DFT results

MoSiC2 in P3m1
functional: LDA
density of states within about 0.2 eV of the Fermi energy: 0.418 states/eV per atom